First-principles data

With r2SCAN+rVV10, we obtain for CaNi (space group R-3m) a Ca 3d partial density of states at the Fermi level per eV per Ca atom of 0.38 and a Ni 3d partial density of states at the Fermi level per eV per Ni atom of 0.61.

Calculations on Y8ZnSe4S3 (space group R-3m, No. 166) with DFT (r2SCAN) yield an Y 4d partial density of states at the Fermi level per eV per Y atom of 0.76, a Zn 3d partial density of states at the Fermi level per eV per Zn atom of 0.016, a Se 4p partial density of states at the Fermi level per eV per Se atom of 0.12 and a S 3p partial density of states at the Fermi level per eV per S atom of 0.061.

Calculations on BaAg6Au6 (space group Immm, No. 71) with DFT (r2SCAN) yield a Ba 5d partial density of states at the Fermi level per eV per Ba atom of 0.46, an Ag 4d partial density of states at the Fermi level per eV per Ag atom of 0.031 and an Au 5d partial density of states at the Fermi level per eV per Au atom of 0.069.

Calculations on double perovskite Ca2MnReO6 (space group P21/c) with r2SCAN+U yield a Ca 3d partial density of states at the Fermi level per eV per Ca atom of 0.010, a Mn 3d partial density of states at the Fermi level per eV per Mn atom of 0.022, a Re 5d partial density of states at the Fermi level per eV per Re atom of 0.36 and an O 2p partial density of states at the Fermi level per eV per O atom of 0.037.